[TASK on r2SCAN+rVV10 geometries] MFM capacitor at V = 0 (film: Pca21 Hf0.5Zr0.5O2 (111), both electrodes: Ru (0001)), 6 cation planes thick, ordered alloy, hcp Ru strained to fit the film, abrupt single-domain model, polarization counted from cubic fluorite, with Mo in place of the metal of the electrode's first plane at its top interface, at the bottom electrode (remark: the same calculation in r2SCAN+rVV10 missed its lab check; includes any change in the interface's bonding): switching-induced shift of the electron injection barrier (P away from minus toward the electrode) = -0.30 eV
[spin-polarized r2SCAN+rVV10 on geometries relaxed without spin] RuAl(110)/Pca2_1-Hf0.5Zr0.5O2(001)/RuAl(110) heterostructure under short-circuit boundary conditions, 8 cation planes thick, ordered alloy, CsCl-type RuAl strained to fit the film, abrupt single-domain model, polarization counted from cubic fluorite, with 1/2 H added for each outermost cation at its top interface, at the bottom electrode (remark: the same calculation in r2SCAN+rVV10 missed its lab check; includes any change in the interface's bonding): switching-induced shift of the electron injection barrier (P away from minus toward the electrode) = -0.06 eV
[LDA on r2SCAN+rVV10 geometries] a shorted capacitor of wurtzite Ga0.67Sc0.33N (0001) between N-ended HfN(111) electrodes, 8 cation planes thick, ordered alloy with zigzag chains of the rarer cation, rock-salt HfN strained to fit the film, abrupt single-domain model (remark: the same calculation in r2SCAN+rVV10 missed its lab check; an electrode reconstructed; includes any change in the interface's bonding): switching-induced shift of the electron injection barrier (P away from minus toward the electrode) = 1.42 eV
[LDA on r2SCAN+rVV10 geometries] MFM capacitor at V = 0 (film: Pca21 HfO2 (001), both electrodes: Mo (110)), 8 cation planes thick, bcc Mo strained to fit the film, abrupt single-domain model, polarization counted from cubic fluorite, with 1/2 H added for each outermost cation at its top interface, at the top electrode (remark: the same calculation in r2SCAN+rVV10 missed its lab check; includes any change in the interface's bonding): switching-induced shift of the electron injection barrier (P away from minus toward the electrode) = -0.42 eV
[RPBE on r2SCAN+rVV10 geometries] tetragonal (P4mm) PbTiO3(001) sandwiched between short-circuited Rh(001) electrodes, 16 cation planes thick, ending in TiO2 below and PbO above, fcc Rh strained to fit the film, abrupt single-domain model, at the bottom electrode (remark: the same calculation in r2SCAN+rVV10 missed its lab check; carriers spilled into the film in r2SCAN+rVV10, so barriers and fields reflect a pinned band edge, not the interface; includes any change in the interface's bonding): switching-induced shift of the electron injection barrier (P away from minus toward the electrode) = 1.14 eV
[RPBE on r2SCAN+rVV10 geometries] short-circuited Ir(111)/Hf0.5Zr0.5O2(111)/Ir(111) capacitor with the film in the ferroelectric Pca2_1 phase, 6 cation planes thick, ordered alloy, fcc Ir strained to fit the film, abrupt single-domain model, polarization counted from cubic fluorite, with 1/2 O removed and 1/2 N added for each outermost cation at its top interface, at the top electrode (remark: the same calculation in r2SCAN+rVV10 missed its lab check; includes any change in the interface's bonding): switching-induced shift of the electron injection barrier (P away from minus toward the electrode) = 0.22 eV
[LDA on r2SCAN+rVV10 geometries] MFM capacitor at V = 0 (film: Pca21 ZrO2 (001), both electrodes: Mo (110)), 8 cation planes thick, bcc Mo strained to fit the film, abrupt single-domain model, polarization counted from cubic fluorite, with 1/2 N added for each outermost cation at its top interface, at the bottom electrode (remark: the same calculation in r2SCAN+rVV10 missed its lab check; includes any change in the interface's bonding): switching-induced shift of the electron injection barrier (P away from minus toward the electrode) = -0.07 eV
[PBEsol on r2SCAN+rVV10 geometries] capacitor at V = 0 (film: wurtzite ZnO (0001), both electrodes: TiC (111) with Ti termination), single-domain model, film thickness of 8 cation planes, TiC (rock salt) epitaxially strained to the film (remark: the same calculation in r2SCAN+rVV10 missed its lab check; the electrode is strained by up to 5.7%; an interface reacted; sensitive to the k-mesh; a band edge is near the Fermi level in r2SCAN+rVV10, so carriers may spill into the film; includes any change in the interface's bonding): switching-induced shift of the electron injection barrier (P away from minus toward the electrode) = -1.37 eV